Calculated properties

Compound & Symmetry & Case & Functional & Remark & Result \\
\hline
Hg$_3$SbI$_3$ & Pm, monoclinic & - & PET-OMAD-S (machine-learned potential) & - & bulk modulus 14 GPa \\
ordered In$_{0.25}$Ga$_{0.75}$P$_{0.25}$Sb$_{0.75}$ & P3m1, trigonal & fixed InGa$_3$PAs$_3$ cell & r2SCAN & without LO-TO splitting & ω$_{max}$(Γ) 384 cm^-1 \\
ordered Zr$_{0.5}$Ti$_{1.5}$Ta & P4/mmm, tetragonal & - & SevenNet-0 (machine-learned potential) & doubtful: it relaxed to a cell whose proportions differ from the given one's by over 8% & volume per atom 18.5 Å³ per atom \\
Ti5VCN5 & P3m1 & - & HSE06 & - & density of states within about 0.4 eV of the Fermi energy 0.316 states/eV per atom \\